Computed values

Formula & Symmetry & Method & Cell volume per atom [Å³/atom] \\
\hline
LiSePS & Pm & r2SCAN & 19.4 \\